Q: What does rVV10 give for Al₂Sn₄O₁₁ (P1̄, #2)?
A: The volume is 13.0 Å³/atom.